First-principles data

crystal & system & method & remark & result \\
\hline
clean TiN(100) & bis(ethylcyclopentadienyl)ruthenium adsorbed on a full inhibitor layer of 1,3-diisopropylimidazol-2-ylidene (bound by IiPr → C9H15N2* + ½ H2; 1.7 per nm²), 10 Pa gas pressure, 1.78 nm² cell & transition-state theory on r2SCAN+rVV10 & not checked against measurements; with estimated vibrations & common logarithm of the fraction of sites occupied by the intact molecule at equilibrium at 250 °C, disregarding reactions -6.2 \\
SiOCH, modeled as methylated amorphous SiO2 with 2.8 Si-CH3 and 1.4 OH per nm² & bis(N,N'-diisopropylacetamidinato)cobalt adsorbed on a full inhibitor layer of (dimethylamino)trimethylsilane (bound by SiMe3(NMe2) + H* → SiC3H9* + C2H7N; 0.7 per nm²), 10 Pa gas pressure, 1.45 nm² cell & transition-state theory on r2SCAN+rVV10 & not checked against measurements; one patch of a glass that a learned potential made; the slab may have a lower form; with estimated vibrations & common logarithm of the fraction of sites occupied by the intact molecule at equilibrium at 250 °C, disregarding reactions -9.0 \\
amorphous HfO2 with 6.7×10¹⁴ OH/cm² & HfCl4 adsorbed on a full inhibitor layer of HCOOH (bound by HCOOH + OH* → CHO2* + H2O; 6.7 per nm²), 10 Pa gas pressure, 1.19 nm² cell & transition-state theory on r2SCAN+rVV10 & not checked against measurements; one patch of a glass that a learned potential made; with estimated vibrations & common logarithm of the fraction of sites occupied by the intact molecule at equilibrium at 250 °C, disregarding reactions -3.2 \\
pristine Ru(0001) & bis(ethylcyclopentadienyl)ruthenium adsorbed on a full inhibitor layer of 1,3-diisopropylimidazol-2-ylidene (bound by IiPr → C9H15N2* + ½ H2; 1.9 per nm²), 10 Pa gas pressure, 1.57 nm² cell & transition-state theory on rev-vdW-DF2//r2SCAN+rVV10 & not checked against measurements; with estimated vibrations & common logarithm of the fraction of sites occupied by the intact molecule at equilibrium at 250 °C, disregarding reactions -9.6 \\
pristine Cu(111) & tris(dimethylamino)silane adsorbed on a full inhibitor layer of aniline (bound by aniline → C6H6N* + ½ H2; 5.4 per nm²), 10 Pa gas pressure, 1.48 nm² cell & transition-state theory on optB88-vdW//r2SCAN+rVV10 & not checked against measurements; with estimated vibrations & common logarithm of the fraction of sites occupied by the intact molecule at equilibrium at 250 °C, disregarding reactions -9.2 \\
pristine W(110) & WF6 adsorbed on a full inhibitor layer of butanethiol (bound by BuSH → C4H9S* + ½ H2; 6.1 per nm²), less one molecule per cell,, 10 Pa gas pressure, 1.48 nm² cell & transition-state theory on rev-vdW-DF2//r2SCAN+rVV10 & not checked against measurements; the inhibitors move aside, over an unknown barrier; the reference layer relaxed to a lower form; with estimated vibrations & common logarithm of the fraction of sites occupied by the intact molecule at equilibrium at 400 °C, disregarding reactions -3.5 \\
(2×1)-reconstructed Si(100) with each dimer capped by one NH2 and one H (NH2 groups all on the same side of the row) & (cyclopentadienyl)tris(dimethylamido)hafnium adsorbed, 10 Pa gas pressure, 1.18 nm² cell & transition-state theory on r2SCAN+rVV10 & not checked against measurements & common logarithm of the fraction of sites occupied by the intact molecule at equilibrium at 250 °C, disregarding reactions -8.9 \\
β-Si3N4(0001) with 6.0 OH and 6.0 NH per nm², carrying the product of Mo(cht)(CO)3 → Mo(cht)(CO)2* + CO & H2 adsorbed, 10 Pa gas pressure, 1.50 nm² cell & transition-state theory on rev-vdW-DF2//r2SCAN+rVV10 & not checked against measurements; the precursor's own reaction is doubtful; the slab has a lower form & common logarithm of the fraction of sites occupied by the intact molecule at equilibrium at 250 °C, disregarding reactions -7.6 \\
pristine Pt(111) & H2O adsorbed on a full inhibitor layer of acetic acid (bound by AcOH → C2H3O2* + ½ H2; 7.2 per nm²), 10 Pa gas pressure, 1.67 nm² cell & transition-state theory on r2SCAN+rVV10 & this method missed its lab check on layers' densities and losses; includes a rearrangement of the surface & common logarithm of the fraction of sites occupied by the intact molecule at equilibrium at 250 °C, disregarding reactions -5.8 \\
pristine Mo(110) & (tert-butylimido)tris(dimethylamido)tantalum adsorbed on a full inhibitor layer of (dimethylamino)trimethylsilane (bound by SiMe3(NMe2) → SiC5H14N* + ½ H2; 2.0 per nm²), less one molecule per cell,, 10 Pa gas pressure, 1.54 nm² cell & transition-state theory on r2SCAN+rVV10 & not checked against measurements; with estimated vibrations & common logarithm of the fraction of sites occupied by the intact molecule at equilibrium at 250 °C, disregarding reactions 0.0 \\
hydroxylated rutile SnO2(110), with 4.7 terminal OH and 4.7 bridging OH per nm² & (cyclopentadienyl)tris(dimethylamido)hafnium adsorbed, 10 Pa gas pressure, 1.29 nm² cell & transition-state theory on HSE06-D3(BJ)//r2SCAN+rVV10 & not checked against measurements; an electron probably moves on adsorption; sensitive to the slab's thickness & common logarithm of the fraction of sites occupied by the intact molecule at equilibrium at 250 °C, disregarding reactions -6.3 \\
pristine Co(0001) & dicarbonyl(cyclopentadienyl)cobalt adsorbed on a full inhibitor layer of aniline (bound by aniline → C6H6N* + ½ H2; 2.0 per nm²), less one molecule per cell,, 10 Pa gas pressure, 1.47 nm² cell & transition-state theory on r2SCAN+rVV10 & not checked against measurements; with estimated vibrations & common logarithm of the fraction of sites occupied by the intact molecule at equilibrium at 250 °C, disregarding reactions 0.0 \\